We ran DFT-PBEsol on Cu_Al in theta-CuAl₂ (remark: not checked against measurements) and found that its algebraically smallest eigenvalue of P_ij, the elastic dipole tensor (positive if the crystal expands) is -5.1 eV, its median of the three elastic dipole tensor eigenvalues (positive when the crystal tends to expand) is -3.2 eV and its largest principal value of the elastic dipole tensor (positive for lattice expansion) is -0.8 eV.

We ran DFT-r2SCAN on Rh on C's site in C (Fd-3m) (in its lowest form at each charge) and found that its lowest eigenvalue of the elastic dipole tensor in charge state 0 (positive for lattice expansion) is 31.0 eV, its second-largest principal component of the elastic dipole tensor for charge state 0 (positive if the defect expands the lattice) is 31.0 eV and its highest principal component of the elastic dipole tensor, P_max (charge state 0, positive for expansion of the host) is 42.7 eV.

We ran DFT-HSE06 on Tc_Si in 4H-SiC (lowest formation energy configuration for each q) (remark: not checked against measurements) and found that its lowest eigenvalue of the elastic dipole tensor in charge state 0 (positive for lattice expansion) is 6.3 eV, its second-largest principal component of the elastic dipole tensor for charge state 0 (positive if the defect expands the lattice) is 8.7 eV and its highest principal component of the elastic dipole tensor, P_max (charge state 0, positive for expansion of the host) is 11.4 eV.

We ran DFT-r2SCAN on a F_O-Hᵢ pair in hafnon (HfSiO₄) (lowest formation energy configuration for each q) (remark: not checked against measurements) and found that its lowest eigenvalue of the elastic dipole tensor in charge state 0 (positive for lattice expansion) is -1.2 eV, its second-largest principal component of the elastic dipole tensor for charge state 0 (positive if the defect expands the lattice) is 2.3 eV and its highest principal component of the elastic dipole tensor, P_max (charge state 0, positive for expansion of the host) is 10.4 eV.

We ran DD-r2SCAN on Va_O in hexagonal GeO₂ (lowest formation energy configuration for each q) (remark: not checked against measurements) and found that its lowest eigenvalue of the elastic dipole tensor in charge state 0 (positive for lattice expansion) is -6.9 eV, its second-largest principal component of the elastic dipole tensor for charge state 0 (positive if the defect expands the lattice) is -1.4 eV and its highest principal component of the elastic dipole tensor, P_max (charge state 0, positive for expansion of the host) is 0.6 eV.

When Asᵢ in zircon-type ZrSiO₄ (lowest-energy state along the hop path) is calculated with DFT-r2SCAN (remark: a rival form or path lies close; not checked against measurements), the lowest principal value of the force dipole tensor at defect charge q = -1, Fermi level at the top of the valence band (positive when it dilates the crystal) is 17.7 eV, the elastic dipole P_mid (intermediate eigenvalue, positive for outward expansion of the crystal), charge -1, E_F = VBM is 21.4 eV and the largest principal value of the elastic dipole tensor in charge state -1 with the Fermi level at the VBM (positive for lattice expansion) is 26.6 eV.

We ran DD-r2SCAN on W_In in InGaZnO₄ (#10) (cation-ordered phase, lowest-total-energy configuration at each defect charge) (remark: the supercell may bias an open shell's anisotropy; not checked against measurements) and found that its lowest principal value of the force dipole tensor at defect charge q = +1, Fermi level at the top of the valence band (positive when it dilates the crystal) is -5.6 eV, its elastic dipole P_mid (intermediate eigenvalue, positive for outward expansion of the crystal), charge +1, E_F = VBM is -1.3 eV and its largest principal value of the elastic dipole tensor in charge state +1 with the Fermi level at the VBM (positive for lattice expansion) is 2.3 eV.

We ran DFT-HSE06 on Hᵢ in rhombohedral LaAlO₃ (lowest formation energy configuration for each q) (remark: rough, as the host's stress is far from linear; not checked against measurements) and found that its lowest principal value of the force dipole tensor at defect charge q = +1, Fermi level at the top of the valence band (positive when it dilates the crystal) is 1.3 eV, its elastic dipole P_mid (intermediate eigenvalue, positive for outward expansion of the crystal), charge +1, E_F = VBM is 3.0 eV and its largest principal value of the elastic dipole tensor in charge state +1 with the Fermi level at the VBM (positive for lattice expansion) is 11.0 eV.

We ran DFT-PBEsol on a S_O-Va_O pair in c-In₂O₃ (lowest-energy state along the hop path) (remark: a rival form or path lies close; not checked against measurements) and found that its lowest principal value of the force dipole tensor at defect charge q = +2, Fermi level at the top of the valence band (positive when it dilates the crystal) is 3.9 eV, its elastic dipole P_mid (intermediate eigenvalue, positive for outward expansion of the crystal), charge +2, E_F = VBM is 11.3 eV and its largest principal value of the elastic dipole tensor in charge state +2 with the Fermi level at the VBM (positive for lattice expansion) is 18.9 eV.

We ran DD-r2SCAN on Va_O in bixbyite Y₂O₃ (lowest formation energy configuration for each q) (remark: not checked against measurements) and found that its lowest principal value of the force dipole tensor at defect charge q = +2, Fermi level at the top of the valence band (positive when it dilates the crystal) is 0.9 eV, its elastic dipole P_mid (intermediate eigenvalue, positive for outward expansion of the crystal), charge +2, E_F = VBM is 3.2 eV and its largest principal value of the elastic dipole tensor in charge state +2 with the Fermi level at the VBM (positive for lattice expansion) is 5.1 eV.

We ran DD-r2SCAN on Ti_Ga in wurtzite GaN (#186) (lowest formation energy configuration for each q) (remark: not checked against measurements) and found that its lowest eigenvalue of the elastic dipole tensor in charge state 0 (positive for lattice expansion) is 2.8 eV, its second-largest principal component of the elastic dipole tensor for charge state 0 (positive if the defect expands the lattice) is 4.7 eV and its highest principal component of the elastic dipole tensor, P_max (charge state 0, positive for expansion of the host) is 6.6 eV.

When a Li_Ga-Li_Ga pair in β-Ga₂O₃ (#12) (lowest formation energy configuration for each q) is calculated with DD-r2SCAN (remark: the pair may not be bound; the supercell may bias an open shell's anisotropy; not checked against measurements), the lowest principal value of the force dipole tensor at defect charge q = -3, Fermi level at the top of the valence band (positive when it dilates the crystal) is 3.9 eV, the elastic dipole P_mid (intermediate eigenvalue, positive for outward expansion of the crystal), charge -3, E_F = VBM is 6.7 eV and the largest principal value of the elastic dipole tensor in charge state -3 with the Fermi level at the VBM (positive for lattice expansion) is 8.2 eV.

We ran DFT-r2SCAN on a Cr_Ti-Va_Ti pair in C54-TiSi₂ (lowest-energy state along the hop path) (remark: a rival form or path lies close; not checked against measurements) and found that its algebraically smallest eigenvalue of P_ij, the elastic dipole tensor (positive if the crystal expands) is -13.6 eV, its median of the three elastic dipole tensor eigenvalues (positive when the crystal tends to expand) is -10.9 eV and its largest principal value of the elastic dipole tensor (positive for lattice expansion) is -7.3 eV.

We ran DFT-r2SCAN on a Va_Mg-Va_O pair in MgO (#225) (lowest formation energy configuration for each q) (remark: not checked against measurements) and found that its lowest principal value of the force dipole tensor at defect charge q = -2, Fermi level at the top of the valence band (positive when it dilates the crystal) is 5.2 eV, its elastic dipole P_mid (intermediate eigenvalue, positive for outward expansion of the crystal), charge -2, E_F = VBM is 6.9 eV and its largest principal value of the elastic dipole tensor in charge state -2 with the Fermi level at the VBM (positive for lattice expansion) is 6.9 eV.

We ran DFT-HSE06 on a vacancy of O in anatase TiO2 (I41/amd) (in its lowest form at each charge) (remark: not checked against measurements) and found that its lowest principal value of the force dipole tensor at defect charge q = +2, Fermi level at the top of the valence band (positive when it dilates the crystal) is 4.7 eV, its elastic dipole P_mid (intermediate eigenvalue, positive for outward expansion of the crystal), charge +2, E_F = VBM is 12.4 eV and its largest principal value of the elastic dipole tensor in charge state +2 with the Fermi level at the VBM (positive for lattice expansion) is 19.0 eV.

We ran DFT-HSE06 on Ag_Zr in m-ZrO₂ (lowest formation energy configuration for each q) (remark: not checked against measurements) and found that its lowest principal value of the force dipole tensor at defect charge q = -3, Fermi level at the top of the valence band (positive when it dilates the crystal) is 5.6 eV, its elastic dipole P_mid (intermediate eigenvalue, positive for outward expansion of the crystal), charge -3, E_F = VBM is 15.8 eV and its largest principal value of the elastic dipole tensor in charge state -3 with the Fermi level at the VBM (positive for lattice expansion) is 23.4 eV.

When Va_Ga in CuAu-type InGaAs₂ (ordered phase of the alloy, minimum-energy defect configuration at each q) is calculated with DD-r2SCAN (remark: not checked against measurements), the lowest principal value of the force dipole tensor at defect charge q = -3, Fermi level at the top of the valence band (positive when it dilates the crystal) is -6.8 eV, the elastic dipole P_mid (intermediate eigenvalue, positive for outward expansion of the crystal), charge -3, E_F = VBM is -6.8 eV and the largest principal value of the elastic dipole tensor in charge state -3 with the Fermi level at the VBM (positive for lattice expansion) is -1.3 eV.

We ran DD-r2SCAN on a Ge_Al-Hᵢ pair in sapphire (Al₂O₃) (lowest formation energy configuration for each q) (remark: not checked against measurements) and found that its lowest principal value of the force dipole tensor at defect charge q = -2, Fermi level at the top of the valence band (positive when it dilates the crystal) is 16.8 eV, its elastic dipole P_mid (intermediate eigenvalue, positive for outward expansion of the crystal), charge -2, E_F = VBM is 40.1 eV and its largest principal value of the elastic dipole tensor in charge state -2 with the Fermi level at the VBM (positive for lattice expansion) is 40.1 eV.

When a N_O-Si_Hf pair in baddeleyite-type HfO₂ (lowest formation energy configuration for each q) is calculated with DFT-r2SCAN (remark: not checked against measurements), the lowest principal value of the force dipole tensor at defect charge q = -1, Fermi level at the top of the valence band (positive when it dilates the crystal) is -3.7 eV, the elastic dipole P_mid (intermediate eigenvalue, positive for outward expansion of the crystal), charge -1, E_F = VBM is 2.7 eV and the largest principal value of the elastic dipole tensor in charge state -1 with the Fermi level at the VBM (positive for lattice expansion) is 9.8 eV.

When Nb on Si's site in alpha-quartz SiO2 (P3221) (in its lowest form at each charge) is calculated with DD-r2SCAN (remark: the supercell may bias an open shell's anisotropy; not checked against measurements), the lowest principal value of the force dipole tensor at defect charge q = -1, Fermi level at the top of the valence band (positive when it dilates the crystal) is 0.6 eV, the elastic dipole P_mid (intermediate eigenvalue, positive for outward expansion of the crystal), charge -1, E_F = VBM is 4.8 eV and the largest principal value of the elastic dipole tensor in charge state -1 with the Fermi level at the VBM (positive for lattice expansion) is 9.8 eV.

We ran DFT-PBEsol on Coᵢ in hexagonal La₂O₃ (#164) (lowest-energy state along the hop path) (remark: a rival form or path lies close; the supercell may bias an open shell's anisotropy; not checked against measurements) and found that its lowest eigenvalue of the elastic dipole tensor in charge state 0 (positive for lattice expansion) is 13.3 eV, its second-largest principal component of the elastic dipole tensor for charge state 0 (positive if the defect expands the lattice) is 15.2 eV and its highest principal component of the elastic dipole tensor, P_max (charge state 0, positive for expansion of the host) is 20.3 eV.

We ran DFT-r2SCAN on a Va_Si-Hᵢ pair in c-Si (lowest formation energy configuration for each q) and found that its lowest principal value of the force dipole tensor at defect charge q = +1, Fermi level at the top of the valence band (positive when it dilates the crystal) is -6.6 eV, its elastic dipole P_mid (intermediate eigenvalue, positive for outward expansion of the crystal), charge +1, E_F = VBM is -6.6 eV and its largest principal value of the elastic dipole tensor in charge state +1 with the Fermi level at the VBM (positive for lattice expansion) is 7.5 eV.

When a Va_Al-Hᵢ pair in w-AlN (lowest formation energy configuration for each q) is calculated with DFT-HSE06 (remark: the spin is unsure; not checked against measurements), the lowest eigenvalue of the elastic dipole tensor in charge state 0 (positive for lattice expansion) is 4.4 eV, the second-largest principal component of the elastic dipole tensor for charge state 0 (positive if the defect expands the lattice) is 4.5 eV and the highest principal component of the elastic dipole tensor, P_max (charge state 0, positive for expansion of the host) is 6.3 eV.

We ran DD-r2SCAN on a Va_Be-Va_O pair in α-BeO (lowest formation energy configuration for each q) (remark: not checked against measurements) and found that its lowest principal value of the force dipole tensor at defect charge q = -2, Fermi level at the top of the valence band (positive when it dilates the crystal) is -3.7 eV, its elastic dipole P_mid (intermediate eigenvalue, positive for outward expansion of the crystal), charge -2, E_F = VBM is 7.2 eV and its largest principal value of the elastic dipole tensor in charge state -2 with the Fermi level at the VBM (positive for lattice expansion) is 7.2 eV.